Calculated properties

According to DFT-PBEsol, Ti$_2$Al$_3$Co$_3$ in R$\bar{3}$m has a bulk elastic modulus of 156 GPa.